First-principles data

When O6RuSnSr2 [P4/mmm, tetragonal] is calculated with MACE-MPA-0 (machine-learned potential), the volume per atom is 13.3 Å³ per atom.
We ran TPSS on CCa3Te [Pm-3m, cubic] ([001] axis strained uniaxially by -0.75%) and found that its volume per atom is 25.3 Å³ per atom.
When In3Mg [Pm-3m, cubic] is calculated with DFT (PBEsol) (remark: without LO-TO splitting), the maximum zone-center phonon frequency (no LO-TO splitting) is 165 1/cm.
When CoCuSc2V2 [P4/mmm, tetragonal] is calculated with DFT (PBEsol), the net magnetization is 0.11 μB per atom.
When Hf3SSe4Te [Cm, monoclinic] is calculated with PET-OMat-S (machine-learned potential) (remark: doubtful: it relaxed to a cell whose proportions differ from the given one's by over 8%), the lowest ω_opt(Γ) (< 0 if imaginary) is 48.48 1/cm.
We ran DFT (PBE) on SSe7W4 [P3m1, trigonal] and found that its computed lowest direct bandgap is 1.092 eV.
We ran DFT (PBEsol) on zincblende aluminium phosphide [F-43m, cubic] (+1.6% biaxial (111) strain at constant perpendicular cell length) and found that its electron effective mass m* is 0.33 m_0.
We ran DFT (r2SCAN) on HfSnTi2O8 [P2] and found that its volume per atom is 12.6 Å³ per atom.